Computed values

When CaIn2N2 [R-3m] is calculated with Boltzmann equation in r2SCAN, the share of the lattice thermal conductivity that is tunnelling between modes at 300 K by the Boltzmann equation in r2SCAN is 0.79 %, the ratio of the best direction's lattice thermal conductivity to the worst's at 300 K by the Boltzmann equation in r2SCAN is 1.27, the lattice thermal conductivity in its worst direction at 300 K by the Boltzmann equation in r2SCAN is 14.37 W/(m K), the mean width of the phonons, as a share of their frequency, at 300 K by the Boltzmann equation in r2SCAN is 1.58 % and the mean lattice thermal conductivity at 300 K by the Boltzmann equation in r2SCAN is 16.93 W/(m K).

When NdVO3 [P21/m] is calculated with r2SCAN+U, the bulk modulus is 186 GPa.

We ran DFT-r2SCAN on Ba2YAlTe5 [Cmc21] and found that its bulk modulus is 30 GPa.

When LaBiSe [P4/nmm] is calculated with DFT-r2SCAN, the volume is 29.8 Å³/atom.

When the (131) Dy3GaS6 surface [Cmc21] is calculated with r2SCAN+rVV10, the surface energy is 0.86 J/m2.

We ran r2SCAN0 on Ba2Ge3O8 [P21/c] and found that its energy of formation is -2.37 eV/atom.

We ran DFT-r2SCAN on the (100) Tl2MnSnTe4 surface [I-42m] and found that its surface energy is 0.18 J/m2.

When the (01-11) face of Lu2O2(CN2) [P-3m1] is calculated with DFT-r2SCAN, the ionization energy is 5.77 eV.

We ran Boltzmann equation in r2SCAN on Hg2Ge2AsP3 [C2] (remark: without scattering by electrons) and found that its ratio of the lattice thermal conductivity in r2SCAN at 300 K in the best direction to that in the worst is 1.13, its lattice thermal conductivity in r2SCAN at 300 K in the worst direction is 1.77 W/(m K) and its mean lattice thermal conductivity at 300 K by the Boltzmann equation in r2SCAN is 1.88 W/(m K).

We ran DFT-r2SCAN on Hf2SbO2 [I4/mmm] and found that its shear modulus is 84 GPa and its Young's modulus is 215 GPa.

We ran DFT-r2SCAN on Mg2CdZn2S5 [I-4m2] and found that its energy of formation is -1.21 eV/atom.

We ran HSE06+D3 on BiSbTe3 [Pnma] and found that its volume is 31.2 Å³/atom.

We ran r2SCAN+rVV10 on Ca5Ga2As6 [Pbam] and found that its lattice thermal conductivity in its best direction at 300 K by the Boltzmann equation in r2SCAN is 4.11 W/(m K).

When NiV3O8 [P1] is calculated with r2SCAN+U, the free path beyond which half of the heat is carried at 300 K by the Boltzmann equation in r2SCAN+U is 32.4 nm and the share of the heat-carrying phonons' scattering that is by four-phonon collisions at 300 K by the Boltzmann equation in r2SCAN+U is 6.0 %.

We ran DFT-r2SCAN on the (11-20) EuGe2-type BaSi2 surface and found that its work function is 2.92 eV.

We ran r2SCAN+rVV10 on Sb3TeSe3 [I-43m] and found that its density is 5.93 g/cm³, its energy above competing phases is 90 meV/atom, its cohesive energy is 2.86 eV/atom and its states at Fermi level is 0.31 per eV per atom.

When the (111) Lu2V2O7 surface [C2/m] is calculated with DFT-r2SCAN, the surface energy is 0.99 J/m2.

We ran r2SCAN+rVV10 on the (001) surface of TaAl5 [P4/nmm] and found that its surface energy is 1.29 J/m2.

We ran an optimally tuned hybrid (PBE-based) on CuHgSI [Pna21] and found that its tuned share of exact exchange at short range is 26.4 % and its spread of the Wannier function that it's tuned on is 0.75 Å².

When CdCo2O4 [Fd-3m] is calculated with r2SCAN+U, the volume is 10.4 Å³/atom.

We ran DFT-HSE06 on Ga4As2O9 [Pbam] and found that its calculated least direct gap is 4.90 eV and its calculated band gap with spin-orbit coupling is 4.89 eV.

When Mn2FeTaO6 [R3] is calculated with DFT-r2SCAN, the net moment is 0.50 μB/atom.

We ran r2SCAN+rVV10 on the (11-20) surface of CdGa4As4S [R3m] and found that its ionization energy is 5.35 eV.

When La2NiN [Cmcm] is calculated with DFT-r2SCAN, the phonon-limited resistivity at 300 K along the best direction is 29.81 μΩ cm.